Calculated properties

crystal, space group, system, theory, remark, result
gas-phase ion-pair formation e⁻ + WCpH → WH⁺ + Cp⁻ + e⁻, -, -, CCSD(T)//ωB97X-D3(BJ), not checked against measurements, minimum energy thermochemically required for the reaction at 0 K 10.32 eV
nickel disilicide (NiSi₂), Fm-3m, "monocrystalline, zero surface specularity, mean over crystallographic orientations", PBEsol + a Boltzmann size-effect model, not checked against measurements; its bulk resistivity comes from a calculation that missed its lab check, thin-film resistivity at 295 K and 5 nm thickness 23.8 μΩ-cm; thin-film resistivity at 295 K and 10 nm thickness 17.6 μΩ-cm; thin-film resistivity at 295 K and 20 nm thickness 14.2 μΩ-cm; thin-film resistivity at 295 K and 50 nm thickness 12.1 μΩ-cm